DFT results

CdO9Sr3Ta2 (P-3m1, #164); DFT (r2SCAN); formation energy: -3.00 eV/atom
MgPdI6 (P312); optB86b-vdW; formation energy: -0.45 eV/atom